First-principles data

PBEsol run on TiNbSi4 in #38, point defect Nb_Si^{0} (site 4 of 4), 30-atom supercell finished: density of states within about 0.4 eV of the Fermi level = 0.418 states/eV per atom